Calculated properties

Within ωB97M-V//ωB97X-D3(BJ), the gas-phase dissociative electron attachment e⁻ + n-C3F7I → CF2ICF2 + CF3⁻ (parent molecule: heptafluoro-1-iodopropane) (remark: not checked against measurements) is found to have a thermodynamic threshold energy at 0 K of 2.08 eV.
Within ωB97M-V//ωB97X-D3(BJ), the process SnH₂Cl(g) + e⁻ → SnHCl⁺(g, rearranged) + H(g) + 2e⁻ (remark: not checked against measurements) is found to have a thermodynamic threshold energy at 0 K of 10.08 eV.
Within r²SCAN-D4//ωB97X-D3(BJ), the gas-phase dissociative electron attachment e⁻ + Ru(CO)3(CNMe) → Ru(CO)3⁻ + CNMe (CNMe: methyl isocyanide) (remark: not checked against measurements) is found to have a thermodynamic threshold energy at 0 K of 0.14 eV.
Within r²SCAN-D4//ωB97X-D3(BJ), the gas-phase dissociative electron attachment e⁻ + GeH3(NHtBu) → GeH2(NHtBu) + H⁻ (remark: not checked against measurements) is found to have a thermodynamic threshold energy at 0 K of 2.54 eV.